Computed values

InGaZnO4 in a low-density amorphous state at 5.53 g/cm³, 96 O atoms, defect-free, quenched sample 7; r2SCAN (remark: not checked against measurements; a learned potential made the glass); initial-state contribution to the oxygen 1s binding-energy shift, averaged over the 8 sites bonded to 2 indium and 2 zinc atoms and referenced to the average of all oxygen sites: 0.12 eV; initial-state ΔBE(O 1s), avg. of the 4 atoms bonded to 3 In vs. avg. of all O: -0.26 eV; initial-state contribution to the oxygen 1s binding-energy shift, averaged over the 4 sites bonded to 3 indium and 1 zinc atoms and referenced to the average of all oxygen sites: 0.05 eV; initial-state contribution to the oxygen 1s binding-energy shift, averaged over the 6 sites bonded to 1 indium and 2 gallium atoms and referenced to the average of all oxygen sites: 0.22 eV; average initial-state O 1s XPS chemical shift from the overall mean binding energy for the 14 atoms coordinated to 1 In, 1 Ga and 1 Zn: -0.19 eV; average initial-state O 1s XPS chemical shift from the overall mean binding energy for the 5 atoms coordinated to 1 In, 1 Ga and 2 Zn: 0.10 eV